Q: What does LDA give for Al2AsSb (R3m) (+1.6% biaxial strain in the (10-10) plane)?
A: The total energy per atom referenced to zero strain is 5.130 meV atom⁻¹ and the mean in-plane normal stress in the tension-positive convention is 1.997 GPa.

Q: What does PBE give for Al2 O5 Sn1 (P-1) (biaxially strained by +1.6% in the (001) plane)?
A: The total energy per atom referenced to zero strain is 3.518 meV atom⁻¹ and the mean in-plane normal stress in the tension-positive convention is 3.257 GPa.

Q: What does SevenNet-l3i5 (machine-learned potential) give for Ge1 O8 Si2 Sn1 (Cmm2) (biaxially strained by +1.6% in the (100) plane)?
A: The total energy per atom referenced to zero strain is 8.745 meV atom⁻¹ and the mean in-plane normal stress in the tension-positive convention is 8.952 GPa.

Task: estimate the PET-MAD-S 1.6 (machine-learned potential) result for Ba2BiTaO6 (R-3) (+1% biaxial strain in the (0001) plane).
Answer: total energy per atom referenced to zero strain 2.191 meV atom⁻¹ and mean in-plane normal stress in the tension-positive convention 2.251 GPa